Rb2CuPd2S4 [Fmmm, #69]; r2SCAN+rVV10; largest site-resolved magnetic moment: 0.37 Bohr magnetons; magnetisation μ0M: 0.00 T; energy of the lowest non-ferromagnetic order relative to the ferromagnetic state: -10 meV per magnetic atom
Cu2NbO3 [Pc]; r2SCAN (remark: the magnetic order is undecided); largest site-resolved magnetic moment: 0.65 Bohr magnetons; magnetisation μ0M: 0.05 T; spin polarization ratio at the Fermi energy (absolute value): 57 %; energy of the lowest non-ferromagnetic order relative to the ferromagnetic state: 1 meV per magnetic atom
Ni10Co7Fe6Si7O40 [Cm, #8]; r2SCAN; largest site-resolved magnetic moment: 3.78 Bohr magnetons; magnetisation μ0M: 0.71 T; energy of the lowest non-ferromagnetic order relative to the ferromagnetic state: -111 meV per magnetic atom
CaCdVO3Te [P1, #1]; r2SCAN (remark: the magnetic order is undecided); largest site-resolved magnetic moment: 0.73 Bohr magnetons; magnetisation μ0M: 0.08 T; energy of the lowest non-ferromagnetic order relative to the ferromagnetic state: 0.0 meV per magnetic atom
Cu3HfO5 [P2_1, #4]; r2SCAN; largest site-resolved magnetic moment: 0.58 Bohr magnetons; energy of the lowest non-ferromagnetic order relative to the ferromagnetic state: -65 meV per magnetic atom
FeTa3N6 [Pna2_1, #33]; r2SCAN; largest site-resolved magnetic moment: 3.30 Bohr magnetons; magnetisation μ0M: 0.00 T; energy of the lowest non-ferromagnetic order relative to the ferromagnetic state: -309 meV per magnetic atom
Sr2Gd2O5 [Cmcm, #63]; r2SCAN; largest site-resolved magnetic moment: 6.84 Bohr magnetons; magnetisation μ0M: 0.00 T; energy of the lowest non-ferromagnetic order relative to the ferromagnetic state: -2 meV per magnetic atom
Sn2MoO6 [Cc]; r2SCAN+U; largest site-resolved magnetic moment: 1.14 Bohr magnetons; magnetisation μ0M: 0.22 T; energy of the lowest non-ferromagnetic order relative to the ferromagnetic state: 5 meV per magnetic atom
ScOsO4 [P2_12_12, #18]; r2SCAN; largest site-resolved magnetic moment: 1.15 Bohr magnetons; magnetisation μ0M: 0.00 T; energy of the lowest non-ferromagnetic order relative to the ferromagnetic state: -255 meV per magnetic atom
CuZnMnGaO4 [I-4, #82]; r2SCAN+U (remark: the magnetic order is undecided); largest site-resolved magnetic moment: 4.05 Bohr magnetons; energy of the lowest non-ferromagnetic order relative to the ferromagnetic state: -0.4 meV per magnetic atom
GdScV2Ge2 [I4mm, #107]; r2SCAN (remark: the magnetic order is undecided); largest site-resolved magnetic moment: 7.10 Bohr magnetons; magnetisation μ0M: 0.73 T; spin polarization ratio at the Fermi energy (absolute value): 31 %; energy of the lowest non-ferromagnetic order relative to the ferromagnetic state: -104 meV per magnetic atom
ZrTiVO6 [P2_1/c, #14]; r2SCAN+U (remark: the magnetic order is undecided); largest site-resolved magnetic moment: 0.81 Bohr magnetons
V2Pd4Cu [Immm]; r2SCAN; largest site-resolved magnetic moment: 1.59 Bohr magnetons; magnetisation μ0M: 0.00 T; spin polarization ratio at the Fermi energy (absolute value): 0.00 %; energy of the lowest non-ferromagnetic order relative to the ferromagnetic state: -123 meV per magnetic atom
Y3Si [Pnma]; r2SCAN (remark: the magnetic order is undecided); largest site-resolved magnetic moment: 0.16 Bohr magnetons; magnetisation μ0M: 0.11 T; spin polarization ratio at the Fermi energy (absolute value): 19 %; energy of the lowest non-ferromagnetic order relative to the ferromagnetic state: 0.9 meV per magnetic atom
CoGaNbS4 [Pnnm]; r2SCAN+rVV10; largest site-resolved magnetic moment: 2.10 Bohr magnetons; magnetisation μ0M: 0.00 T; energy of the lowest non-ferromagnetic order relative to the ferromagnetic state: -131 meV per magnetic atom
Na2MgMoO4 [Pmn2_1, #31]; r2SCAN; largest site-resolved magnetic moment: 0.93 Bohr magnetons; magnetisation μ0M: 0.00 T; energy of the lowest non-ferromagnetic order relative to the ferromagnetic state: -49 meV per magnetic atom